rhombohedral Sb [No. 166], (0001) plane strained biaxially by -2.4% by DFT (LDA) (remark: doubtful: the k-mesh, or the interpolation on it, may be too coarse) => density of states within about 0.2 eV of the Fermi level 0.183 states/eV per atom
Fe2Pt2PdNi3 [Pmm2], -1.5% uniaxial strain along [001] by DFT-PBEsol => volume 12.5 Å³/atom
Sc3InN4 (scandium indium nitride) [No. 166] by DFT (LDA) => volume 11.3 Å³/atom
Al2Zr4CN [No. 164] by PET-MAD-S 1.6 (machine-learned potential) => formation energy -0.99 eV/atom
Ti3CN2 [C2/c] by PET-OMAD-S (machine-learned potential) => formation energy -1.67 eV/atom
GaAl3B2N6 [No. 1] by hybrid DFT (HSE06) => theoretical band gap 5.93 eV
Ga2InAs2Sb [No. 156], (0001) plane strained biaxially by +3% by MACE-MPA-0 (machine-learned potential) => energy relative to the unstrained cell 15.69 meV/atom, mean in-plane stress, positive in tension 2.898 GPa
intermetallic AgNiAl2 [No. 187] by PET-OMat-S (machine-learned potential) => shear modulus (Hill average) 39.69 GPa, Young's modulus (Hill average) 104.7 GPa, elastic constant C11 133.3 GPa, elastic constant C12 76.49 GPa, elastic constant C13 62.73 GPa, elastic constant C33 205.6 GPa
BiAsSeTe2, two-dimensional crystal by DFT (LDA) => ionization energy 5.03 eV
spinel MgRh2O4 [Fd-3m], -2% uniaxial strain along [001] by HSE06@PBE (remark: doubtful: the step to a band edge, which was taken from another method's bands, may not hold here) => theoretical band gap 2.87 eV
NaLiS2 [P-6m2] by PBE+D4 => theoretical band gap 1.06 eV
SnGeSi4O12 [No. 5], (001) plane strained biaxially by -2.4% by SevenNet-l3i5 (machine-learned potential) => energy relative to the unstrained cell 3.495 meV/atom, mean in-plane stress, positive in tension -1.708 GPa
BaSrZr2O6 (barium strontium zirconium oxide) [No. 123], (001) plane strained biaxially by +3.6% by GLLB-SC => mean electron effective mass 0.63 m_e
Rh5B4 (rhodium boride) [No. 194], (10-10) plane strained biaxially by +2.4%, remaining dimensions unchanged by DFT-PBEsol => energy relative to the unstrained cell 21.30 meV/atom, mean in-plane stress, positive in tension 12.65 GPa
YSc2InN4 (yttrium scandium indium nitride) [No. 25], (001) plane strained biaxially by -1% by DFT (r2SCAN) => mean electron effective mass 0.31 m_e
CaAl2HfO6 (calcium aluminum hafnium oxide) [No. 155], under an applied pressure of 7.5 GPa by HSE06@PBE => theoretical band gap 5.96 eV